First-principles data

formula  space group  case  functional  remark  result
gas-phase reaction ZrCl3(OSiH3) → ZrCl3 + OSiH3  -  -  ωB97M(2)//PBE0-D3(BJ)  not checked against measurements  bond dissociation enthalpy (BDE) at 298 K 555.6 kJ mol⁻¹
amorphous HfO$_{2}$ with 6.7 OH/nm²  -  inhibitor layer of methanethiol (bound by MeSH + OH* → CH3S* + H2O), 0.8 molecules per nm² in a 1.19 nm² surface cell  r²SCAN+rVV10  one patch of a glass that a learned potential made  mean S–Hf bond distance between adsorbate and surface 2.68 Å; average Bader partial charge of the largest surface-bound fragment of a molecule -0.61 e; shift in the slab cell's dipole moment on inhibitor coverage, relative to the uninhibited surface (positive end towards vacuum counted as positive) -0.10 e Å
reaction AlH$_{3}$(AsH$_{3}$)(g) + e⁻ → AlH$_{2}$(AsH$_{3}$)(g) + H⁻(g)  -  -  r²SCAN-D4//ωB97X-D3(BJ)  not checked against measurements  thermodynamic energy threshold E$_{thr}$ at 0 K 2.71 eV
(Zn, Ti)-codoped w-AlN with Zn on 25% and Ti on 25% of cation sites  -  zero stress, one Al$_{24}$Zn$_{12}$Ti$_{12}$N$_{48}$ special quasirandom structure (SQS)  LDA  -  static dielectric constant perpendicular to c at fixed strain 11.36; static k value along c at fixed strain 13.96
first transition state in the aqueous cleavage of the Si-O bond of Si(OSiH3)F2-OSiH3 (a cluster model of SiO2) by OH⁻ with N(CH3)4⁺  -  3 further explicit waters, etchant at 1 mol/L, its parts already together, associative path; at this point: Si-O forms and H transfer  B3LYP-D4/C-PCM  -  interatomic distance r(Si-O) for the bond to the departing group 1.612 Å; absolute value of the imaginary frequency 176 cm-1; forming Si–O bond distance 2.353 Å; ∠(incoming group···central atom–leaving group) 82 degrees
a-InGaZnO (In:Ga:Zn = 5:1:3)  -  O atom (bonded to 1 In and 2 Ga at 1.85 to 2.24 Å), melt-quench model no. 3, without defects  LAK on r²SCAN geometries  such values missed their lab check; a learned potential made the glass  ¹⁷O quadrupolar coupling constant C_Q -4.53 MHz
gaseous BEt3  -  name: triethylborane  binary-encounter-Bethe (BEB) theory on Hartree-Fock orbitals with an ωB97M-V threshold  not checked against measurements  electron-impact total ionization cross section (TICS) at 12 eV 0.505 Å²; electron-impact total ionization cross section (TICS) at 15 eV 2.01 Å²; electron-impact total ionization cross section (TICS) at 20 eV 6.27 Å²; electron-impact total ionization cross section (TICS) at 30 eV 12.6 Å²; electron-impact total ionization cross section (TICS) at 50 eV 17.8 Å²; electron-impact total ionization cross section (TICS) at 70 eV 18.9 Å²
gas-phase reaction Ru(dmpd)2 + Si(OH)4 → Ru(OSi(OH)3)(dmpd) + Hdmpd  -  second reactant: a molecular model of a silanol, in a model with no Si-H; surface modeled: silica; Hdmpd: 2,4-dimethyl-1,3-pentadiene, dmpd: 2,4-dimethylpentadienyl  ωB97M-V//ωB97X-D3(BJ)  -  quantum tunnelling correction factor at 100 °C from the Eckart model for the highest transition state 1; quantum tunnelling correction factor at 200 °C from the Eckart model for the highest transition state 1; quantum tunnelling correction factor at 300 °C from the Eckart model for the highest transition state 1; quantum tunnelling correction factor at 400 °C from the Eckart model for the highest transition state 1
Σ3 (111)[1-10] symmetric tilt grain boundary in bcc Mo  -  loaded normal to the GB at 0 K, lateral dimensions fixed, 30-site bicrystal, minimum width 4.5 Å, GB spacing 14 Å, 450 eV cutoff, strain relative to the clean bicrystal length, tension positive  r²SCAN  -  normal stress σ at a strain of 0% -0.2 GPa; normal stress σ at a strain of 3% 8.7 GPa; normal stress σ at a strain of 6% 16.4 GPa; normal stress σ at a strain of 9% 22.6 GPa; normal stress σ at a strain of 12% 27.7 GPa; normal stress σ at a strain of 15% 31.9 GPa
a-InZnO (In:Zn = 5:1)  -  O atom (bonded to 4 In; 2.14 Å from the defect) at an O vacancy (charge +2; the missing O was bonded to 3 In; nearest metals In at 2.0 Å, In at 2.3 Å, In at 2.7 Å, In at 3.2 Å and In at 3.3 Å)  HSE06 on r²SCAN geometries  such values missed their lab check; a learned potential made the glass  ¹⁷O quadrupolar coupling constant C_Q -3.67 MHz
gas-phase dissociation Sn(nBu)Cl2 → Sn(nBu)Cl + Cl  -  -  PBE0-D3(BJ)//ωB97X-D3(BJ)  not checked against measurements  0 K bond dissociation energy 2.63 eV
a-InGaZnO (In:Ga:Zn = 1:2:1)  -  Ga atom (neighbours O at 1.80, 1.87 and 1.92 Å; H at 1.58 Å; nearest metal Zn at 2.93 Å; 1.58 Å from the defect) at an O vacancy holding one H (charge 0; as H on metal; the missing O was bonded to 3 In and 1 Ga; nearest metals Ga at 2.2 Å, In at 2.4 Å, In at 2.5 Å, In at 2.6 Å and Zn at 3.1 Å)  HSE06 on r²SCAN geometries  not checked against measurements; a learned potential made the glass; it may ionize in a larger cell; this method's Ga and In couplings were 30 to 70% too small in two measured radicals; the isotropic part lacks core polarization; this form is never the stable one in HSE06  ⁶⁹Ga isotropic hyperfine coupling constant 66.9 MHz; ⁶⁹Ga principal hyperfine coupling (smallest in magnitude) 61.7 MHz; principal value of A(⁶⁹Ga) with the second-largest magnitude 62.2 MHz; largest-magnitude principal component of the gallium-69 hyperfine interaction 76.7 MHz
gas-phase electron-impact dissociative ionization FeF$_{2}$ + e⁻ → F⁺ + FeF + 2e⁻  -  -  PBE0-D3(BJ)//ωB97X-D3(BJ)  not checked against measurements; a ground state's spin is unsure  thermodynamic energy threshold E$_{thr}$ at 0 K 23.01 eV
CoAl  Pm-3m  slip by 1/2[1-11] on (110), under 2% tensile biaxial strain in the plane  RPBE on r²SCAN geometries  not checked against measurements  γ$_{usf}$ with in-plane atomic positions held fixed and relaxation along the plane normal 1269 mJ/m²; GSFE at full slip (normal relaxation only) 1235 mJ/m²
isolated Be⁰–Nb⁰ atom pair  -  spin-polarized (unrestricted), lowest state found  scalar-relativistic Hartree-Fock  unlike r2SCAN's  N$_{α}$ − N$_{β}$ at R = 1.5 Å 5; N$_{α}$ − N$_{β}$ at R = 1.6 Å 5
a-InGaZnO (In:Ga:Zn = 1:4:1)  -  Ga atom (neighbours O at 1.80, 1.87, 1.88 and 2.01 Å; nearest metal Ga at 3.13 Å; 3.59 Å from the defect) at an O vacancy (charge +1; the missing O was bonded to 3 Ga; nearest metals Ga at 1.8 Å, Ga at 2.0 Å, Ga at 2.2 Å, Zn at 2.9 Å and Ga at 2.9 Å)  HSE06 on r²SCAN geometries  not checked against measurements; a learned potential made the glass; it may ionize in a larger cell; this method's Ga and In couplings were 30 to 70% too small in two measured radicals; the isotropic part lacks core polarization; this form is never the stable one in HSE06  ⁶⁹Ga isotropic hyperfine coupling constant 110 MHz; ⁶⁹Ga principal hyperfine coupling (smallest in magnitude) 107 MHz; principal value of A(⁶⁹Ga) with the second-largest magnitude 107 MHz; largest-magnitude principal component of the gallium-69 hyperfine interaction 114 MHz